PBEsol predicts that the BaMgAu2Zn2(10-10) surface [P-3m1, No. 164] (11.7 Å thick film) (remark: doubtful) has a density of states within about 0.2 eV of the Fermi level of 0.420 states/eV per atom. PET-OMAD-S+D3(BJ) (machine-learned potential) predicts that ZrSe2Cl2 [C2/m, No. 12] has a lowest optical phonon at the zone centre (negative if imaginary) of 73.44 cm⁻¹. PBEsol predicts that a substitutional aluminum impurity at the nickel site (site 2 of 2) in Sc4CoNi3 [P4/mmm, No. 123] (1 out of 12) has a density of states within about 0.4 eV of the Fermi level of 0.669 states/eV per atom, a spin polarisation near the Fermi level of 1.32 % and a largest spin moment on one atom of 0.525 μB. PBEsol predicts that a substitutional carbon impurity at the silicon site (site 1 of 4) in SiO2 [C2, No. 5] (5% C-doped) has a calculated widest gap near the Fermi level of 5.766 eV and a calculated gap between filled and empty levels of 5.766 eV. Experimentally, undoped SiO2 (amorphous, fused silica) has a band gap of 9.0 eV (298 K). rev-vdW-DF2 gives W2S3Se [P21/m, No. 11] a calculated band gap of 0.90 eV. vdW-DF-cx predicts that the (100) surface of In4GaAsSb4 [I-4m2] (4.5 Å film) has an ionization energy of 4.70 eV. r²SCAN predicts that a free-standing 2D crystal of 2H-CdI2 (1L) has an electron affinity of 3.72 eV. r²SCAN gives TiIn7As5Sb3 [Cm, No. 8] (two solute atoms far from each other) a lattice constant a of 12.42 Å, a lattice constant b of 8.866 Å, a lattice constant c of 18.72 Å and a shortest distance between the two Ti atoms of 6.081 Å. PET-OMat-S (machine-learned potential) predicts that CoPt4Ni [P4/mmm, No. 123] has a formation energy of -0.09 eV per atom. PET-OMat-S (machine-learned potential) predicts that the KSrRhH6(1 1 0) surface [F-43m, No. 216] (10.8 Å thick film) has a surface energy of 0.33 J/m². PBEsol gives a substitutional yttrium impurity at the tin site (site 1 of 2) in SnS2 [R-3m, No. 166] (1 out of 12) (remark: doubtful) a net spin moment of the cell of 0.000 μB and a largest spin moment on one atom of 0.000 μB. MS-PBEl predicts that the GeSi6C(11-20) surface [R3m, No. 160] (5.5 Å thick film) (remark: doubtful: it includes the strain energy of another functional's geometry) has a surface energy of 1.22 J/m². HSEsol+SOC gives the BaSrIrGa(11-20) surface [R3m, No. 160] (8.7 Å thick film) a density of states within about 0.2 eV of the Fermi level of 0.569 states/eV per atom. WC predicts that a (001) film of AgSnMnTe3 (about 9 Å thick (on the ordered crystal's own axes), with Se for the outermost Te) has a largest spin moment on one atom of 3.801 μB. LDA gives the (100) surface of KLiZnTe2 [C2/m] (12.0 Å film) an electron affinity of 2.62 eV. r²SCAN predicts that Ca2ZrSnP3N [Pm, No. 6] has a density of states within about 0.4 eV of the Fermi level of 0.116 states/eV per atom and an energy of mixing from Ca2ZrSnN4 and Ca2ZrSnP4 in the P2/m structure of 70.16 meV/atom.